intermetallic CaScAu$_2$ (P4/mmm, #123) | r2SCAN | absorptive part of the interband relative permittivity at 0.5 eV: 51 | absorptive part of the interband relative permittivity at 0.75 eV: 48 | absorptive part of the interband relative permittivity at 1 eV: 14 | absorptive part of the interband relative permittivity at 1.25 eV: 7.4 | absorptive part of the interband relative permittivity at 1.5 eV: 6.8 | absorptive part of the interband relative permittivity at 2 eV: 7.7
RuLaPO (P4/nmm, #129) | r2SCAN | absorptive part of the interband relative permittivity at 0.5 eV: 0.07 | absorptive part of the interband relative permittivity at 0.75 eV: 0.52 | absorptive part of the interband relative permittivity at 1 eV: 2.7 | absorptive part of the interband relative permittivity at 1.25 eV: 3.3 | absorptive part of the interband relative permittivity at 1.5 eV: 4.7 | absorptive part of the interband relative permittivity at 2 eV: 17
SrYRu2Si2 (P4mm) | r2SCAN | absorptive part of the interband relative permittivity at 0.5 eV: 25 | absorptive part of the interband relative permittivity at 0.75 eV: 25 | absorptive part of the interband relative permittivity at 1 eV: 23 | absorptive part of the interband relative permittivity at 1.25 eV: 21 | absorptive part of the interband relative permittivity at 1.5 eV: 15 | absorptive part of the interband relative permittivity at 2 eV: 13
Sc2Ag3Zn4 (P-3m1) | r2SCAN | absorptive part of the interband relative permittivity at 3 eV: 8.8 | absorptive part of the interband relative permittivity at 5 eV: 7.1
intermetallic Ta$_3$Mn$_2$ (P4/mmm, #123) | r2SCAN | absorptive part of the interband relative permittivity at 3 eV: 26 | absorptive part of the interband relative permittivity at 5 eV: 15
intermetallic MnFe$_2$ (I4$_1$/amd, #141) | r2SCAN | absorptive part of the interband relative permittivity at 3 eV: 16 | absorptive part of the interband relative permittivity at 5 eV: 6.0
intermetallic Ba$_2$MgGa$_3$Sn$_4$ (P$\bar{4}$m2, #115) | r2SCAN | absorptive part of the interband relative permittivity at 0.5 eV: 38 | absorptive part of the interband relative permittivity at 0.75 eV: 22 | absorptive part of the interband relative permittivity at 1 eV: 20 | absorptive part of the interband relative permittivity at 1.25 eV: 18 | absorptive part of the interband relative permittivity at 1.5 eV: 21 | absorptive part of the interband relative permittivity at 2 eV: 27
intermetallic Ba$_2$Ag$_3$GaAl$_4$ (P$\bar{4}$m2, #115) | r2SCAN | absorptive part of the interband relative permittivity at 0.5 eV: 83 | absorptive part of the interband relative permittivity at 0.75 eV: 44 | absorptive part of the interband relative permittivity at 1 eV: 28 | absorptive part of the interband relative permittivity at 1.25 eV: 21 | absorptive part of the interband relative permittivity at 1.5 eV: 21 | absorptive part of the interband relative permittivity at 2 eV: 15
intermetallic Sc$_2$NiPt$_2$Zn (Ibam, #72) | r2SCAN | absorptive part of the interband relative permittivity at 3 eV: 12 | absorptive part of the interband relative permittivity at 5 eV: 8.6
intermetallic TaMnRu$_2$ (P4/mmm, #123) | r2SCAN | absorptive part of the interband relative permittivity at 3 eV: 31 | absorptive part of the interband relative permittivity at 5 eV: 15
Ni2RhZn (Cmmm) | r2SCAN | absorptive part of the interband relative permittivity at 3 eV: 12 | absorptive part of the interband relative permittivity at 5 eV: 6.6
Pd$_3$RhSe$_8$ (palladium rhodium selenide) (R$\bar{3}$m, #166) | r2SCAN+rVV10 | absorptive part of the interband relative permittivity at 0.5 eV: 33 | absorptive part of the interband relative permittivity at 0.75 eV: 17 | absorptive part of the interband relative permittivity at 1 eV: 23 | absorptive part of the interband relative permittivity at 1.25 eV: 18 | absorptive part of the interband relative permittivity at 1.5 eV: 19 | absorptive part of the interband relative permittivity at 2 eV: 21
Sr3Cu2Zn4 (C2/m) | r2SCAN | absorptive part of the interband relative permittivity at 0.5 eV: 98 | absorptive part of the interband relative permittivity at 0.75 eV: 59 | absorptive part of the interband relative permittivity at 1 eV: 32 | absorptive part of the interband relative permittivity at 1.25 eV: 23 | absorptive part of the interband relative permittivity at 1.5 eV: 16 | absorptive part of the interband relative permittivity at 2 eV: 10
intermetallic Ta$_2$MoPd (P4/mmm, #123) | r2SCAN | absorptive part of the interband relative permittivity at 0.5 eV: 64 | absorptive part of the interband relative permittivity at 0.75 eV: 41 | absorptive part of the interband relative permittivity at 1 eV: 29 | absorptive part of the interband relative permittivity at 1.25 eV: 23 | absorptive part of the interband relative permittivity at 1.5 eV: 20 | absorptive part of the interband relative permittivity at 2 eV: 25
ScMnCoP$_2$ (scandium manganese cobalt phosphide) (I$\bar{4}$m2, #119) | r2SCAN | absorptive part of the interband relative permittivity at 3 eV: 14 | absorptive part of the interband relative permittivity at 5 eV: 11
YCoIrSi2 (I-4m2) | r2SCAN | absorptive part of the interband relative permittivity at 0.5 eV: 33 | absorptive part of the interband relative permittivity at 0.75 eV: 37 | absorptive part of the interband relative permittivity at 1 eV: 32 | absorptive part of the interband relative permittivity at 1.25 eV: 24 | absorptive part of the interband relative permittivity at 1.5 eV: 19 | absorptive part of the interband relative permittivity at 2 eV: 15
intermetallic LaMg$_3$Co (P2$_1$/m, #11) | r2SCAN | absorptive part of the interband relative permittivity at 0.5 eV: 66 | absorptive part of the interband relative permittivity at 0.75 eV: 69 | absorptive part of the interband relative permittivity at 1 eV: 49 | absorptive part of the interband relative permittivity at 1.25 eV: 37 | absorptive part of the interband relative permittivity at 1.5 eV: 30 | absorptive part of the interband relative permittivity at 2 eV: 23
intermetallic SrCuAu$_2$ (R$\bar{3}$m, #166) | r2SCAN | absorptive part of the interband relative permittivity at 3 eV: 7.7 | absorptive part of the interband relative permittivity at 5 eV: 4.2
intermetallic Au$_2$PdSn (F$\bar{4}$3m, #216) | r2SCAN | absorptive part of the interband relative permittivity at 3 eV: 12 | absorptive part of the interband relative permittivity at 5 eV: 6.6
Tl$_8$HgO$_4$ (thallium mercury oxide) (C2/m, #12) | r2SCAN+rVV10 | absorptive part of the interband relative permittivity at 3 eV: 7.9 | absorptive part of the interband relative permittivity at 5 eV: 6.5
intermetallic Ag$_2$InGa$_2$ (C2/m, #12) | r2SCAN | absorptive part of the interband relative permittivity at 0.5 eV: 56 | absorptive part of the interband relative permittivity at 0.75 eV: 45 | absorptive part of the interband relative permittivity at 1 eV: 41 | absorptive part of the interband relative permittivity at 1.25 eV: 38 | absorptive part of the interband relative permittivity at 1.5 eV: 31 | absorptive part of the interband relative permittivity at 2 eV: 25
CaCu5-type Cu$_5$Y | r2SCAN | absorptive part of the interband relative permittivity at 3 eV: 8.5 | absorptive part of the interband relative permittivity at 5 eV: 5.9
Ti2MnFe (P4/mmm) | r2SCAN | absorptive part of the interband relative permittivity at 0.5 eV: 49 | absorptive part of the interband relative permittivity at 0.75 eV: 35 | absorptive part of the interband relative permittivity at 1 eV: 25 | absorptive part of the interband relative permittivity at 1.25 eV: 25 | absorptive part of the interband relative permittivity at 1.5 eV: 23 | absorptive part of the interband relative permittivity at 2 eV: 23
La$_6$Ge$_2$SiTe$_3$ (C2/m, #12) | r2SCAN+rVV10 | absorptive part of the interband relative permittivity at 3 eV: 9.7 | absorptive part of the interband relative permittivity at 5 eV: 9.4
Y4PdSeS2 (P2/m) | r2SCAN | absorptive part of the interband relative permittivity at 3 eV: 5.0 | absorptive part of the interband relative permittivity at 5 eV: 5.9
NdPd3S4 (Pm-3n) | r2SCAN | absorptive part of the interband relative permittivity at 0.5 eV: 23 | absorptive part of the interband relative permittivity at 0.75 eV: 7.0 | absorptive part of the interband relative permittivity at 1 eV: 2.7 | absorptive part of the interband relative permittivity at 1.25 eV: 5.6 | absorptive part of the interband relative permittivity at 1.5 eV: 6.3 | absorptive part of the interband relative permittivity at 2 eV: 15
intermetallic Sr$_3$Au$_2$Ga$_3$ (Cmcm, #63) | r2SCAN | absorptive part of the interband relative permittivity at 3 eV: 3.8 | absorptive part of the interband relative permittivity at 5 eV: 4.9
intermetallic Y$_2$Pt$_2$Zn$_{15}$ (R$\bar{3}$m, #166) | r2SCAN | absorptive part of the interband relative permittivity at 3 eV: 14 | absorptive part of the interband relative permittivity at 5 eV: 6.6
MoRh6Pd (P4/mmm) | r2SCAN | absorptive part of the interband relative permittivity at 0.5 eV: 189 | absorptive part of the interband relative permittivity at 0.75 eV: 110 | absorptive part of the interband relative permittivity at 1 eV: 72 | absorptive part of the interband relative permittivity at 1.25 eV: 62 | absorptive part of the interband relative permittivity at 1.5 eV: 58 | absorptive part of the interband relative permittivity at 2 eV: 39
Hf5Ru6Ga (Immm) | r2SCAN | absorptive part of the interband relative permittivity at 0.5 eV: 21 | absorptive part of the interband relative permittivity at 0.75 eV: 14 | absorptive part of the interband relative permittivity at 1 eV: 15 | absorptive part of the interband relative permittivity at 1.25 eV: 22 | absorptive part of the interband relative permittivity at 1.5 eV: 26 | absorptive part of the interband relative permittivity at 2 eV: 22
Ni2ZnGa (P4/mmm) | r2SCAN | absorptive part of the interband relative permittivity at 3 eV: 5.8 | absorptive part of the interband relative permittivity at 5 eV: 8.7
intermetallic Sc$_3$RuGa$_3$Sn$_2$ (P$\bar{6}$2m, #189) | r2SCAN | absorptive part of the interband relative permittivity at 3 eV: 24 | absorptive part of the interband relative permittivity at 5 eV: 9.6